Calculations on TiRuNi$_{2}$Ge$_{2}$ [P4mm] with DFT-r2SCAN (remark: without LO-TO splitting) yield a highest phonon wavenumber at q = 0 (without LO–TO splitting) of 314 cm^-1.
Calculations on Sc$_{2}$NiCu$_{2}$ [I4/mmm] with DFT-HSE06 (remark: without LO-TO splitting) yield a highest phonon wavenumber at q = 0 (without LO–TO splitting) of 279 cm^-1.
With DFT-HSE06, we obtain for V$_{3}$Cu [Cmmm] (remark: without LO-TO splitting) a highest phonon wavenumber at q = 0 (without LO–TO splitting) of 246 cm^-1.
Calculations on YWF6 [Fm-3m] with DFT-PBEsol (remark: without LO-TO splitting) yield a highest phonon wavenumber at q = 0 (without LO–TO splitting) of 607 cm^-1.
With N12, we obtain for Li4UO5 [I4/m] (+2.25% biaxial strain in the (001) plane, other dimensions held) (remark: without LO-TO splitting) a highest phonon wavenumber at q = 0 (without LO–TO splitting) of 707 cm^-1.
Calculations on CsTaCl3 [P63/mmc] with MACE-MPA-0 (machine-learned potential) (remark: without LO-TO splitting) yield a highest phonon wavenumber at q = 0 (without LO–TO splitting) of 265 cm^-1.
With PET-MAD-S 1.6 (machine-learned potential), we obtain for CsRb$_{2}$Ag$_{3}$As$_{2}$ [R-3m] (remark: without LO-TO splitting) a highest phonon wavenumber at q = 0 (without LO–TO splitting) of 228 cm^-1.
With SevenNet-0 (machine-learned potential), we obtain for CdRhH$_{6}$ [R-3] (remark: doubtful: it relaxed to a cell whose proportions differ from the given one's by over 8%; without LO-TO splitting) a highest phonon wavenumber at q = 0 (without LO–TO splitting) of 1676 cm^-1.
With SevenNet-0 (machine-learned potential), we obtain for ZrCoGe2 [P4/nmm] (remark: without LO-TO splitting) a highest phonon wavenumber at q = 0 (without LO–TO splitting) of 234 cm^-1.
Calculations on TiCuAl$_{2}$ [P4/mmm] with DFT-PBEsol (remark: without LO-TO splitting) yield a highest phonon wavenumber at q = 0 (without LO–TO splitting) of 297 cm^-1.
Calculations on AlWN$_{3}$ [Pmc2$_{1}$] with PET-MAD-S 1.6 (machine-learned potential) (remark: without LO-TO splitting) yield a highest phonon wavenumber at q = 0 (without LO–TO splitting) of 933 cm^-1.
Calculations on NaSn$_{2}$Te$_{3}$ [Immm] with PET-OMat-S (machine-learned potential) (remark: without LO-TO splitting) yield a highest phonon wavenumber at q = 0 (without LO–TO splitting) of 174 cm^-1.
Calculations on Mg$_{3}$SnSe$_{2}$Te$_{2}$ [R3m] with PET-MAD-S 1.6 (machine-learned potential) (remark: without LO-TO splitting) yield a highest phonon wavenumber at q = 0 (without LO–TO splitting) of 290 cm^-1.
With DFT-r2SCAN, we obtain for Cd$_{2}$Zn$_{3}$Ga$_{3}$ [R32] (remark: without LO-TO splitting) a highest phonon wavenumber at q = 0 (without LO–TO splitting) of 196 cm^-1.
Calculations on α′-Ag3In [Pm-3m] with DFT-PBEsol (remark: without LO-TO splitting) yield a highest phonon wavenumber at q = 0 (without LO–TO splitting) of 157 cm^-1.
With MACE-MPA-0 (machine-learned potential), we obtain for Nb$_{5}$Mo [P-3m1] (remark: without LO-TO splitting) a highest phonon wavenumber at q = 0 (without LO–TO splitting) of 225 cm^-1.